Crystal & Case & Theory & Remark & HR factor, q = +1, starting at the q = 0 geometry \\
\hline
α-quartz SiO$_{2}$ & P$_{\mathrm{Si}}$-Mg$_{\mathrm{Si}}$ complex, M$_{tot}$ = 0 μ_B at q = +1, M$_{tot}$ = 1 μ_B at q = 0, metastable state at q = 0 & r²SCAN & it has rearranged away from the named sites; the spin is unsure; one vibration describes it poorly; one charge would lose its carrier to a band; from an extrapolated curve; such values missed their lab check & 7.2 \\